crystal  space group  system  method  result
CB₄Cl₆O  R3m, No. 160  -  HSE06+D3(BJ)  lowest optical phonon frequency at Γ (imaginary shown as negative) 30.94 1/cm
BaAsO₃  Fm3̄m, No. 225  -  r2SCAN  enthalpy of formation -2.01 eV per atom
BeCd3Te2Se2  Cmm2  -  MACE-MPA-0+D3(BJ) (machine-learned potential)  bulk modulus B 49 GPa
LuAl  Pm-3m  -0.8% uniaxial strain along [001]  r2SCAN  average DOS within approximately ±0.2 eV of the Fermi level 0.367 states/eV per atom; ⟨vF⟩ 6.915 10⁵ m/s; energy relative to the unstrained structure 0.209 meV/atom; uniaxial stress σ (positive in tension) -0.341 GPa